Simulation summary

With PBE0-D3(BJ), we obtain for gaseous ZnH(hmds) (hmds: bis(trimethylsilyl)amido) a d_Zn-H (central atom-ligand bond) of 1.504 Å, a d_Zn-N (central atom-ligand bond) of 1.823 Å, an IAO atomic charge at the Zn center of 1.18 e and a q(Zn) of the central atom from Bader analysis of 0.89 e.

Calculations on gaseous ZnHCl with PBE0-D3(BJ) yield a d_Zn-H (central atom-ligand bond) of 1.502 Å, a d_Zn-Cl (central atom-ligand bond) of 2.084 Å, an IAO atomic charge at the Zn center of 1.16 e and a q(Zn) of the central atom from Bader analysis of 0.89 e.

Calculations on gaseous ZnH(NMe2)⁺ (doublet, cation of: (dimethylamido)hydridozinc) with ωB97X-D3(BJ) yield a center-to-ligand Zn-H separation of 1.505 Å, a Zn–N distance of 1.945 Å and an angle between the Zn–H and Zn–N bonds of 180 degrees.

Calculations on gaseous [ZnH(OMe)]2 with PBE0-D3(BJ) yield a d_Zn-H (central atom-ligand bond) of 1.517 Å, a d_Zn-O (central atom-ligand bond) of 1.937 Å, an IAO atomic charge at the Zn center of 1.25 e, a q(Zn) of the central atom from Bader analysis of 1.01 e and an internuclear distance between the central atoms of 2.958 Å.

Calculations on gaseous ZnH(CF3)⁻ (doublet, anion of: hydrido(trifluoromethyl)zinc) with ωB97X-D3(BJ) yield a Zn–H distance of 1.629 Å, a Zn–C distance of 2.113 Å and an angle between the Zn–C and Zn–H bonds of 120 degrees.

Calculations on the gas-phase ligand-exchange reaction ZnCl2 + AlH(CH3)2 → ZnHCl + Al(CH3)2Cl with ωB97X-D3(BJ) yield a length of the newly formed Zn–H bond in the first product of 1.52 Å, a Mayer bond order (MBO) of the newly formed Zn–H bond in the first product of 0.96, a net atomic charge of Zn in the first product by Hirshfeld partitioning of 0.45 e, a r(Al–Cl) for the bond formed in the second product of 2.11 Å, a Mayer's bond order for the new aluminum-chlorine bond in the second-listed product of 1.14 and a charge on the aluminum centre in the second product by Hirshfeld partitioning of 0.58 e.

With ωB97X-D3(BJ), we obtain for gaseous ZnH(SiH3)⁻ (doublet, anion of: hydrido(silyl)zinc) a center-to-ligand Zn-H separation of 1.624 Å, a Zn–Si distance of 2.436 Å and an angle between the Zn–H and Zn–Si bonds of 132 degrees.

With ωB97X-D3(BJ), we obtain for gaseous ZnH(SH)⁻ (doublet, anion of: hydrido(sulfanyl)zinc) a center-to-ligand Zn-H separation of 1.632 Å, a Zn–S distance of 2.325 Å and an angle between the Zn–H and Zn–S bonds of 120 degrees.